With PBEsol (partly with r2SCAN force constants) + T-matrix and Boltzmann transport, we obtain for zirconium substituting for gallium (ZrGa) in beta-Ga$_{2}$O$_{3}$ [C2/m, #12] (Ga_oct site, charge state +1, n$_{def}$ = 1 × 10²⁰ cm⁻³, scattering by free carriers not included) (remark: the same calculation in r2SCAN missed its lab check on dopants that give free carriers) an avg. phonon-defect scattering rate (ΔM only, f = 1.5 THz) of 0.052 ns⁻¹, an avg. phonon-defect scattering rate (ΔM only, f = 2 THz) of 0.22 ns⁻¹, an avg. phonon-defect scattering rate (ΔM only, f = 3 THz) of 1.6 ns⁻¹, an avg. phonon-defect scattering rate (ΔM only, f = 4 THz) of 6.8 ns⁻¹ and an avg. phonon-defect scattering rate (ΔM only, f = 6 THz) of 3.8 ns⁻¹.

Calculations on iron at a substitutional site (FeSi) in diamond cubic Si [Fd-3m, #227] (q = -1, 1 unpaired spin, defect density 1e20 cm⁻³, without phonon-carrier scattering) with HSE06 (partly with r2SCAN force constants) + T-matrix and Boltzmann transport (remark: the same calculation in r2SCAN missed its lab check on dopants that give free carriers; leaves out scattering by the defect's spin or reorientation; rough, as its electronic state depends on the k-points) yield an avg. phonon-defect scattering rate (ΔM only, f = 1 THz) of 0.027 ns⁻¹, an avg. phonon-defect scattering rate (ΔM only, f = 1.5 THz) of 0.15 ns⁻¹, an avg. phonon-defect scattering rate (ΔM only, f = 2 THz) of 0.60 ns⁻¹, an avg. phonon-defect scattering rate (ΔM only, f = 3 THz) of 8.0 ns⁻¹, an avg. phonon-defect scattering rate (ΔM only, f = 4 THz) of 42 ns⁻¹ and an avg. phonon-defect scattering rate (ΔM only, f = 6 THz) of 24 ns⁻¹.

Calculations on fluorine substituting for phosphorus (FP) in zinc-blende AlP [F-43m, #216] (defect charge +2, F in a relaxed off-site position, scattering by free carriers excluded, 1e20 defects per cm³) with HSE06 (partly with r2SCAN force constants) + T-matrix and Boltzmann transport (remark: the same calculation in r2SCAN missed its lab check on dopants that give free carriers) yield an avg. phonon-defect scattering rate (ΔM only, f = 1 THz) of 0.0065 ns⁻¹, an avg. phonon-defect scattering rate (ΔM only, f = 1.5 THz) of 0.035 ns⁻¹, an avg. phonon-defect scattering rate (ΔM only, f = 2 THz) of 0.12 ns⁻¹, an avg. phonon-defect scattering rate (ΔM only, f = 3 THz) of 0.84 ns⁻¹, an avg. phonon-defect scattering rate (ΔM only, f = 4 THz) of 4.1 ns⁻¹ and an avg. phonon-defect scattering rate (ΔM only, f = 6 THz) of 9.4 ns⁻¹.

Calculations on phosphorus substituting for tin (PSn) in cassiterite (SnO$_{2}$) (1E20 defects/cc, defect charge +1, free-carrier scattering off) with PBEsol (partly with r2SCAN force constants) + T-matrix and Boltzmann transport (remark: the same calculation in r2SCAN missed its lab check on dopants that give free carriers) yield an avg. phonon-defect scattering rate (ΔM only, f = 1.5 THz) of 0.46 ns⁻¹, an avg. phonon-defect scattering rate (ΔM only, f = 2 THz) of 1.6 ns⁻¹, an avg. phonon-defect scattering rate (ΔM only, f = 3 THz) of 10 ns⁻¹, an avg. phonon-defect scattering rate (ΔM only, f = 4 THz) of 35 ns⁻¹, an avg. phonon-defect scattering rate (ΔM only, f = 6 THz) of 46 ns⁻¹ and an avg. phonon-defect scattering rate (ΔM only, f = 8 THz) of 64 ns⁻¹.

Calculations on Hf on Mg's site in MgO [Fm-3m] (charge +2, no free-carrier scattering, 1e20 defects/cm³) with HSE06 (partly with r2SCAN force constants) + T-matrix and Boltzmann transport (remark: the same calculation in r2SCAN missed its lab check on dopants that give free carriers) yield an avg. phonon-defect scattering rate (ΔM only, f = 2 THz) of 8.8 ns⁻¹, an avg. phonon-defect scattering rate (ΔM only, f = 3 THz) of 340 ns⁻¹, an avg. phonon-defect scattering rate (ΔM only, f = 4 THz) of 230 ns⁻¹, an avg. phonon-defect scattering rate (ΔM only, f = 6 THz) of 48 ns⁻¹, an avg. phonon-defect scattering rate (ΔM only, f = 8 THz) of 27 ns⁻¹ and an avg. phonon-defect scattering rate (ΔM only, f = 12 THz) of 22 ns⁻¹.

Calculations on hafnium substituting for gallium (HfGa) in α-GaN (1E20 defects/cc, defect charge +1, free-carrier scattering off) with r2SCAN + T-matrix and Boltzmann transport (remark: this method missed its lab check on dopants that give free carriers) yield an avg. phonon-defect scattering rate (ΔM only, f = 1 THz) of 0.12 ns⁻¹, an avg. phonon-defect scattering rate (ΔM only, f = 1.5 THz) of 0.77 ns⁻¹, an avg. phonon-defect scattering rate (ΔM only, f = 2 THz) of 3.4 ns⁻¹, an avg. phonon-defect scattering rate (ΔM only, f = 3 THz) of 61 ns⁻¹, an avg. phonon-defect scattering rate (ΔM only, f = 4 THz) of 83 ns⁻¹ and an avg. phonon-defect scattering rate (ΔM only, f = 6 THz) of 32 ns⁻¹.

With PBEsol (partly with r2SCAN force constants) + T-matrix and Boltzmann transport, we obtain for sulfur at a substitutional site (SC) in C [Fd-3m, #227] (1E20 defects/cc, defect charge +2, free-carrier scattering off) (remark: the same calculation in r2SCAN missed its lab check on dopants that give free carriers; from a small supercell, whose images affect the defect strongly) an avg. phonon-defect scattering rate (ΔM only, f = 4 THz) of 0.14 ns⁻¹, an avg. phonon-defect scattering rate (ΔM only, f = 6 THz) of 0.85 ns⁻¹, an avg. phonon-defect scattering rate (ΔM only, f = 8 THz) of 3.6 ns⁻¹, an avg. phonon-defect scattering rate (ΔM only, f = 12 THz) of 54 ns⁻¹, an avg. phonon-defect scattering rate (ΔM only, f = 16 THz) of 120 ns⁻¹ and an avg. phonon-defect scattering rate (ΔM only, f = 24 THz) of 63 ns⁻¹.

Calculations on N on As's site in zinc-blende InAs [F-43m] (neutral, 1e20 defects/cm³) with HSE06 (partly with r2SCAN force constants) + T-matrix and Boltzmann transport (remark: the same calculation in r2SCAN missed its lab check) yield an avg. phonon-defect scattering rate (ΔM only, f = 0.5 THz) of 0.015 ns⁻¹, an avg. phonon-defect scattering rate (ΔM only, f = 1 THz) of 0.29 ns⁻¹, an avg. phonon-defect scattering rate (ΔM only, f = 1.5 THz) of 2.9 ns⁻¹ and an avg. phonon-defect scattering rate (ΔM only, f = 2 THz) of 9.4 ns⁻¹.

Calculations on scandium substituting for carbon (ScC) in zinc-blende SiC (q = +3, Sc relaxed into a vacancy–Sc_i-like complex, phonon–electron scattering omitted, n$_{def}$ = 1 × 10^20 cm^-3) with HSE06 (partly with r2SCAN force constants) + T-matrix and Boltzmann transport (remark: the same calculation in r2SCAN missed its lab check on dopants that give free carriers; from a small supercell, whose images affect the defect strongly; rough, as an atom is too loosely held to be harmonic) yield an avg. phonon-defect scattering rate (ΔM only, f = 2 THz) of 0.097 ns⁻¹, an avg. phonon-defect scattering rate (ΔM only, f = 3 THz) of 0.57 ns⁻¹, an avg. phonon-defect scattering rate (ΔM only, f = 4 THz) of 2.3 ns⁻¹, an avg. phonon-defect scattering rate (ΔM only, f = 6 THz) of 24 ns⁻¹, an avg. phonon-defect scattering rate (ΔM only, f = 8 THz) of 87 ns⁻¹ and an avg. phonon-defect scattering rate (ΔM only, f = 12 THz) of 34 ns⁻¹.

Calculations on zinc substituting for indium (ZnIn) in hexagonal InN (1E20 defects/cc, defect charge -1, free-carrier scattering off) with r2SCAN + T-matrix and Boltzmann transport (remark: this method missed its lab check on dopants that give free carriers) yield an avg. phonon-defect scattering rate (ΔM only, f = 0.5 THz) of 0.0037 ns⁻¹, an avg. phonon-defect scattering rate (ΔM only, f = 1 THz) of 0.058 ns⁻¹, an avg. phonon-defect scattering rate (ΔM only, f = 1.5 THz) of 0.29 ns⁻¹, an avg. phonon-defect scattering rate (ΔM only, f = 2 THz) of 0.98 ns⁻¹, an avg. phonon-defect scattering rate (ΔM only, f = 3 THz) of 10 ns⁻¹ and an avg. phonon-defect scattering rate (ΔM only, f = 4 THz) of 25 ns⁻¹.

Calculations on zirconium substituting for indium (ZrIn) in ZnInGaO$_{4}$ [R3m, #160] (ordered structure, +1 charge state, defect concentration 1×10²⁰ cm⁻³, electron-phonon scattering neglected) with HSE06 (partly with r2SCAN force constants) + T-matrix and Boltzmann transport (remark: the same calculation in r2SCAN missed its lab check on dopants that give free carriers; the change in the bonds probably reaches beyond the atoms calculated; the real, disordered material conducts heat much less well) yield an avg. phonon-defect scattering rate (ΔM only, f = 0.5 THz) of 0.00061 ns⁻¹, an avg. phonon-defect scattering rate (ΔM only, f = 1 THz) of 0.0095 ns⁻¹, an avg. phonon-defect scattering rate (ΔM only, f = 1.5 THz) of 0.053 ns⁻¹, an avg. phonon-defect scattering rate (ΔM only, f = 2 THz) of 0.16 ns⁻¹, an avg. phonon-defect scattering rate (ΔM only, f = 3 THz) of 10 ns⁻¹ and an avg. phonon-defect scattering rate (ΔM only, f = 4 THz) of 3.7 ns⁻¹.

With HSE06 (partly with r2SCAN force constants) + T-matrix and Boltzmann transport, we obtain for carbon substituting for silicon (CSi) in beta-Si$_{3}$N$_{4}$ [P6$_{3}$/m, #176] (defect charge -2, C in a relaxed off-site position, scattering by free carriers excluded, 1e20 defects per cm³) (remark: the same calculation in r2SCAN missed its lab check on dopants that give free carriers; this method makes the pure crystal's conductivity far too high) an avg. phonon-defect scattering rate (ΔM only, f = 2 THz) of 0.040 ns⁻¹, an avg. phonon-defect scattering rate (ΔM only, f = 3 THz) of 0.26 ns⁻¹, an avg. phonon-defect scattering rate (ΔM only, f = 4 THz) of 0.63 ns⁻¹, an avg. phonon-defect scattering rate (ΔM only, f = 6 THz) of 3.4 ns⁻¹, an avg. phonon-defect scattering rate (ΔM only, f = 8 THz) of 11 ns⁻¹ and an avg. phonon-defect scattering rate (ΔM only, f = 12 THz) of 20 ns⁻¹.

With r2SCAN + T-matrix and Boltzmann transport, we obtain for Na on In's site in zinc-blende InP [F-43m] (charge -2, no free-carrier scattering, 1e20 defects/cm³) (remark: this method missed its lab check on dopants that give free carriers) an avg. phonon-defect scattering rate (ΔM only, f = 0.5 THz) of 0.031 ns⁻¹, an avg. phonon-defect scattering rate (ΔM only, f = 1 THz) of 0.56 ns⁻¹, an avg. phonon-defect scattering rate (ΔM only, f = 1.5 THz) of 3.6 ns⁻¹, an avg. phonon-defect scattering rate (ΔM only, f = 2 THz) of 17 ns⁻¹ and an avg. phonon-defect scattering rate (ΔM only, f = 3 THz) of 92 ns⁻¹.

With HSE06 (partly with r2SCAN force constants) + T-matrix and Boltzmann transport, we obtain for carbon substituting for aluminum (CAl) in zinc-blende AlSb (1E20 defects/cc, defect charge +1, free-carrier scattering off) (remark: the same calculation in r2SCAN missed its lab check on dopants that give free carriers) an avg. phonon-defect scattering rate (ΔM only, f = 0.5 THz) of 0.00094 ns⁻¹, an avg. phonon-defect scattering rate (ΔM only, f = 1 THz) of 0.018 ns⁻¹, an avg. phonon-defect scattering rate (ΔM only, f = 1.5 THz) of 0.15 ns⁻¹, an avg. phonon-defect scattering rate (ΔM only, f = 2 THz) of 0.86 ns⁻¹ and an avg. phonon-defect scattering rate (ΔM only, f = 3 THz) of 1.6 ns⁻¹.

With PBEsol (partly with r2SCAN force constants) + T-matrix and Boltzmann transport, we obtain for fluorine substituting for oxygen (FO) in corundum (Al$_{2}$O$_{3}$) (q = -1, F relaxed into a vacancy–F_i-like complex, phonon–electron scattering omitted, n$_{def}$ = 1 × 10^20 cm^-3) (remark: the same calculation in r2SCAN missed its lab check on dopants that give free carriers) an avg. phonon-defect scattering rate (ΔM only, f = 2 THz) of 0.00096 ns⁻¹, an avg. phonon-defect scattering rate (ΔM only, f = 3 THz) of 0.0050 ns⁻¹, an avg. phonon-defect scattering rate (ΔM only, f = 4 THz) of 0.016 ns⁻¹, an avg. phonon-defect scattering rate (ΔM only, f = 6 THz) of 0.099 ns⁻¹, an avg. phonon-defect scattering rate (ΔM only, f = 8 THz) of 0.25 ns⁻¹ and an avg. phonon-defect scattering rate (ΔM only, f = 12 THz) of 4.7 ns⁻¹.

Calculations on arsenic substituting for nitrogen (AsN) in 2H-AlN (q = +1, 1 unpaired spin, defect density 1e20 cm⁻³, without phonon-carrier scattering) with PBEsol (partly with r2SCAN force constants) + T-matrix and Boltzmann transport (remark: the same calculation in r2SCAN missed its lab check on dopants that give free carriers; leaves out scattering by the defect's spin or reorientation; from a small supercell, whose images affect the defect strongly; sensitive to a small gap between the defect's levels) yield an avg. phonon-defect scattering rate (ΔM only, f = 2 THz) of 0.83 ns⁻¹, an avg. phonon-defect scattering rate (ΔM only, f = 3 THz) of 5.8 ns⁻¹, an avg. phonon-defect scattering rate (ΔM only, f = 4 THz) of 32 ns⁻¹, an avg. phonon-defect scattering rate (ΔM only, f = 6 THz) of 160 ns⁻¹, an avg. phonon-defect scattering rate (ΔM only, f = 8 THz) of 60 ns⁻¹ and an avg. phonon-defect scattering rate (ΔM only, f = 12 THz) of 96 ns⁻¹.

With PBEsol (partly with r2SCAN force constants) + T-matrix and Boltzmann transport, we obtain for selenium at a substitutional site (SeGe) in diamond-cubic Ge [Fd-3m, #227] (q = +1, 1 unpaired spin, defect density 1e20 cm⁻³, without phonon-carrier scattering) (remark: the same calculation in r2SCAN missed its lab check on dopants that give free carriers; leaves out scattering by the defect's spin or reorientation; from a small supercell, whose images affect the defect strongly; the host's gap nearly or wholly closes in this functional; sensitive to a small gap between the defect's levels) an avg. phonon-defect scattering rate (ΔM only, f = 0.5 THz) of 0.00011 ns⁻¹, an avg. phonon-defect scattering rate (ΔM only, f = 1 THz) of 0.0021 ns⁻¹, an avg. phonon-defect scattering rate (ΔM only, f = 1.5 THz) of 0.020 ns⁻¹, an avg. phonon-defect scattering rate (ΔM only, f = 2 THz) of 0.17 ns⁻¹, an avg. phonon-defect scattering rate (ΔM only, f = 3 THz) of 0.25 ns⁻¹ and an avg. phonon-defect scattering rate (ΔM only, f = 4 THz) of 0.065 ns⁻¹.

Calculations on iron substituting for zinc (FeZn) in zincite (ZnO) (q = +1, S = 5/2, without phonon–carrier scattering, n$_{def}$ = 1×10²⁰ cm⁻³) with HSE06 (partly with r2SCAN force constants) + T-matrix and Boltzmann transport (remark: the same calculation in r2SCAN missed its lab check on dopants that give free carriers; leaves out scattering by the defect's spin or reorientation) yield an avg. phonon-defect scattering rate (ΔM only, f = 1.5 THz) of 0.018 ns⁻¹, an avg. phonon-defect scattering rate (ΔM only, f = 2 THz) of 0.062 ns⁻¹, an avg. phonon-defect scattering rate (ΔM only, f = 3 THz) of 0.76 ns⁻¹ and an avg. phonon-defect scattering rate (ΔM only, f = 4 THz) of 1.8 ns⁻¹.

Calculations on hafnium substituting for gallium (HfGa) in cubic GaAs (1E20 defects/cc, defect charge +1, free-carrier scattering off) with HSE06 (partly with r2SCAN force constants) + T-matrix and Boltzmann transport (remark: the same calculation in r2SCAN missed its lab check on dopants that give free carriers; from a small supercell, whose images affect the defect strongly) yield an avg. phonon-defect scattering rate (ΔM only, f = 0.5 THz) of 0.028 ns⁻¹, an avg. phonon-defect scattering rate (ΔM only, f = 1 THz) of 0.70 ns⁻¹, an avg. phonon-defect scattering rate (ΔM only, f = 1.5 THz) of 12 ns⁻¹, an avg. phonon-defect scattering rate (ΔM only, f = 2 THz) of 63 ns⁻¹, an avg. phonon-defect scattering rate (ΔM only, f = 3 THz) of 22 ns⁻¹ and an avg. phonon-defect scattering rate (ΔM only, f = 4 THz) of 6.5 ns⁻¹.

With HSE06 (partly with r2SCAN force constants) + T-matrix and Boltzmann transport, we obtain for oxygen substituting for arsenic (OAs) in zinc-blende AlAs [F-43m, #216] (defect charge +1, O in a relaxed off-site position, scattering by free carriers excluded, 1e20 defects per cm³) (remark: the same calculation in r2SCAN missed its lab check on dopants that give free carriers) an avg. phonon-defect scattering rate (ΔM only, f = 0.5 THz) of 0.0095 ns⁻¹, an avg. phonon-defect scattering rate (ΔM only, f = 1 THz) of 0.15 ns⁻¹, an avg. phonon-defect scattering rate (ΔM only, f = 1.5 THz) of 0.81 ns⁻¹, an avg. phonon-defect scattering rate (ΔM only, f = 2 THz) of 2.8 ns⁻¹, an avg. phonon-defect scattering rate (ΔM only, f = 3 THz) of 20 ns⁻¹ and an avg. phonon-defect scattering rate (ΔM only, f = 4 THz) of 59 ns⁻¹.

Calculations on phosphorus substituting for hafnium (PHf) in monoclinic HfO$_{2}$ (defect charge +1, P in a relaxed off-site position, scattering by free carriers excluded, 1e20 defects per cm³) with PBEsol (partly with r2SCAN force constants) + T-matrix and Boltzmann transport (remark: the same calculation in r2SCAN missed its lab check on dopants that give free carriers; the host's anharmonic force constants fit less well than usual) yield an avg. phonon-defect scattering rate (ΔM only, f = 1.5 THz) of 0.73 ns⁻¹, an avg. phonon-defect scattering rate (ΔM only, f = 2 THz) of 2.2 ns⁻¹, an avg. phonon-defect scattering rate (ΔM only, f = 3 THz) of 12 ns⁻¹, an avg. phonon-defect scattering rate (ΔM only, f = 4 THz) of 37 ns⁻¹, an avg. phonon-defect scattering rate (ΔM only, f = 6 THz) of 51 ns⁻¹ and an avg. phonon-defect scattering rate (ΔM only, f = 8 THz) of 21 ns⁻¹.

With PBEsol (partly with r2SCAN force constants) + T-matrix and Boltzmann transport, we obtain for Co on Ga's site in zinc-blende GaP [F-43m] (charge -1, 3 unpaired electrons, no free-carrier scattering, 1e20 defects/cm³) (remark: the same calculation in r2SCAN missed its lab check on dopants that give free carriers; leaves out scattering by the defect's spin or reorientation; the change in the bonds probably reaches beyond the atoms calculated) an avg. phonon-defect scattering rate (ΔM only, f = 0.5 THz) of 0.00027 ns⁻¹, an avg. phonon-defect scattering rate (ΔM only, f = 1 THz) of 0.0048 ns⁻¹, an avg. phonon-defect scattering rate (ΔM only, f = 1.5 THz) of 0.032 ns⁻¹, an avg. phonon-defect scattering rate (ΔM only, f = 2 THz) of 0.16 ns⁻¹ and an avg. phonon-defect scattering rate (ΔM only, f = 3 THz) of 2.7 ns⁻¹.

With r2SCAN + T-matrix and Boltzmann transport, we obtain for Y on B's site in BN [F-43m] (neutral, 1e20 defects/cm³) (remark: this method missed its lab check) an avg. phonon-defect scattering rate (ΔM only, f = 3 THz) of 1.2 ns⁻¹, an avg. phonon-defect scattering rate (ΔM only, f = 4 THz) of 5.2 ns⁻¹, an avg. phonon-defect scattering rate (ΔM only, f = 6 THz) of 97 ns⁻¹, an avg. phonon-defect scattering rate (ΔM only, f = 8 THz) of 600 ns⁻¹, an avg. phonon-defect scattering rate (ΔM only, f = 12 THz) of 83 ns⁻¹ and an avg. phonon-defect scattering rate (ΔM only, f = 16 THz) of 60 ns⁻¹.

With r2SCAN + T-matrix and Boltzmann transport, we obtain for phosphorus substituting for oxygen (PO) in wurtzite BeO (neutral charge state, 1 unpaired electron, defect concentration 1 × 10²⁰ cm⁻³) (remark: this method missed its lab check; leaves out scattering by the defect's spin or reorientation; the change in the bonds probably reaches beyond the atoms calculated) an avg. phonon-defect scattering rate (ΔM only, f = 3 THz) of 0.15 ns⁻¹, an avg. phonon-defect scattering rate (ΔM only, f = 4 THz) of 0.51 ns⁻¹, an avg. phonon-defect scattering rate (ΔM only, f = 6 THz) of 3.7 ns⁻¹, an avg. phonon-defect scattering rate (ΔM only, f = 8 THz) of 21 ns⁻¹, an avg. phonon-defect scattering rate (ΔM only, f = 12 THz) of 40 ns⁻¹ and an avg. phonon-defect scattering rate (ΔM only, f = 16 THz) of 45 ns⁻¹.

With r2SCAN + T-matrix and Boltzmann transport, we obtain for C on As's site in cubic BAs [F-43m] (charge -1, no free-carrier scattering, 1e20 defects/cm³) (remark: this method missed its lab check on dopants that give free carriers) an avg. phonon-defect scattering rate (ΔM only, f = 1.5 THz) of 0.15 ns⁻¹, an avg. phonon-defect scattering rate (ΔM only, f = 2 THz) of 0.45 ns⁻¹, an avg. phonon-defect scattering rate (ΔM only, f = 3 THz) of 2.1 ns⁻¹, an avg. phonon-defect scattering rate (ΔM only, f = 4 THz) of 6.9 ns⁻¹, an avg. phonon-defect scattering rate (ΔM only, f = 6 THz) of 38 ns⁻¹ and an avg. phonon-defect scattering rate (ΔM only, f = 8 THz) of 62 ns⁻¹.

With PBEsol (partly with r2SCAN force constants) + T-matrix and Boltzmann transport, we obtain for selenium substituting for germanium (SeGe) in zinc-blende Ge$_{0.5}$Si$_{0.5}$ (ordered configuration, +1 charge state, spin moment 1 μ$_{B}$, carrier scattering excluded, defect density 1e20 cm⁻³) (remark: the same calculation in r2SCAN missed its lab check on dopants that give free carriers; leaves out scattering by the defect's spin or reorientation; from a small supercell, whose images affect the defect strongly; the real, disordered material conducts heat much less well) an avg. phonon-defect scattering rate (ΔM only, f = 0.5 THz) of 9.2e-05 ns⁻¹, an avg. phonon-defect scattering rate (ΔM only, f = 1 THz) of 0.0017 ns⁻¹, an avg. phonon-defect scattering rate (ΔM only, f = 1.5 THz) of 0.011 ns⁻¹, an avg. phonon-defect scattering rate (ΔM only, f = 2 THz) of 0.067 ns⁻¹, an avg. phonon-defect scattering rate (ΔM only, f = 3 THz) of 0.81 ns⁻¹ and an avg. phonon-defect scattering rate (ΔM only, f = 4 THz) of 0.71 ns⁻¹.